compound; case; functional; mean Bader charge per atom for 4 Te atoms lying 2.6 Å from the defect center [e]; mean Bader charge per atom for 11 Cd atoms lying 4.8 Å from the defect center [e]
CdTe; Ta atom occupying a Cd lattice site (TaCd), net charge +3 e; r²SCAN; -0.64; 0.60